DFT results

| formula | case | theory | remark | IAO-derived net atomic charge q(C) in the ground state [e] |
|---|---|---|---|---|
| nitrided SiO2 on 4H-SiC(11-20) | C atom (bonded to 4 Si at 1.88 to 1.89 Å; 6.8 Å into the 4H-SiC from the interface) in a stack | HSE06 | one small model of the interface | -1.06 |